Compound & Space group & Functional & Plasma frequency [eV] & Rms Fermi velocity [×10⁵ m/s] & Resistivity times mean free path [×10⁻¹⁶ Ω m²] & Lowest plasma frequency [eV] & Highest plasma frequency [eV] & Resistivity times mean free path along best axis [×10⁻¹⁶ Ω m²] \\
\hline
La$_{6}$N$_{5}$S & #12 & r2SCAN & 2.95 & 6.06 & 34.9 & 2.85 & 3.09 & 31.7 \\
Sn$_{2}$IrSr$_{2}$ & #12 & r2SCAN & 2.75 & 3.62 & 26.8 & 1.68 & 3.82 & 15.0 \\
BiLa$_{5}$Se$_{4}$ & #71 & r2SCAN+rVV10 & 4.07 & 5.85 & 18.1 & 3.30 & 4.66 & 14.7 \\
Ni$_{2}$MgAs & #63 & r2SCAN & 4.30 & 4.63 & 13.2 & 3.56 & 5.22 & 9.42 \\